Simulation summary

Crystal & Space group & System & Theory & Remark & Result \\
\hline
Co$_4$VZrSi$_4$ & C2/m, monoclinic & - & DFT-PBEsol & - & density of states within about 0.2 eV of the Fermi level 0.593 states/eV per atom; spin polarisation near the Fermi level 6.46 %; largest spin moment on one atom 0.419 μB \\
Pt$_3$Se$_4$Te$_2$ & C2/m, monoclinic & - & DFT-PBE & - & density of states within about 0.2 eV of the Fermi level 0.287 states/eV per atom \\
ZnSnS2 & P4mm & at 1 GPa & SCAN & doubtful & density of states within about 0.2 eV of the Fermi level 0.134 states/eV per atom \\
B2 CuZr & - & -2% biaxial strain in the (111) plane & DFT-PBE & doubtful: the average over energy may be far from the value at the Fermi level itself, and can even change the other way & density of states within about 0.2 eV of the Fermi level 1.350 states/eV per atom \\